When a vacancy of Ga next to interstitial H in wurtzite GaN (space group P63mc) (charge +1, spin 3/2, about Cs symmetry, nucleus: Ga with 4 N at 1.93 to 1.94 Å, 1.94 Å from the atom with the most spin, mean of 2 alike, the lower in isotropic coupling's size of 2 such) is calculated with r2SCAN on HSE06 geometries (remark: a state with opposed spins is lower; the ground state is unsure), the ⁶⁹Ga quadrupole coupling constant is 10.5 MHz and the atomic spin population (Voronoi partitioning) is -0.006 electrons.